First-principles data

[ωB97M-V//ωB97X-D3(BJ)] TiCl⁺ + H + 2e⁻ channel in electron ionization of gaseous TiHCl (remark: not checked against measurements): thermochemical threshold energy at 0 K = 9.76 eV
[CCSD(T)//ωB97X-D3(BJ)] the gas-phase ion-pair formation e⁻ + AlCl2(NH3) → AlCl(NH3)⁺ + Cl⁻ + e⁻ (remark: not checked against measurements): thermochemical threshold energy at 0 K = 7.45 eV
[B2GP-PLYP-D3(BJ)//ωB97X-D3(BJ)] dissociative electron capture by gaseous InCl(OH2) to give In(OH2) + Cl⁻ (remark: not checked against measurements): thermochemical threshold energy at 0 K = 1.12 eV
[PBE0-D3(BJ)//ωB97X-D3(BJ)] gas-phase dissociative electron attachment e⁻ + c-C5F10 → C5F9⁻ (SMILES F[C]1C(F)(F)C(F)(F)C(F)(F)C1(F)F) + F, parent molecule: decafluorocyclopentane (remark: not checked against measurements): thermochemical threshold energy at 0 K = 1.56 eV